Calculated properties

- an O vacancy near the interface of SiO2 on 4H-SiC(11-20), 0.6 Å into the amorphous SiO2 from interface 1: HISS (remark: one site in one model; the same calculation in HSE06 missed its lab check) transition level above valence band of 4H-SiC (+2/+1) 0.33 eV, transition level above valence band of 4H-SiC (+1/0) 0.33 eV